Simulation summary

α-cristobalite SiO2 [P43212], +2% uniaxial strain along [110], other dimensions held
functional: DFT (PBE)
E(ε) − E(0): 0.849 meV per atom
σ_uniaxial (tensile > 0): 1.133 GPa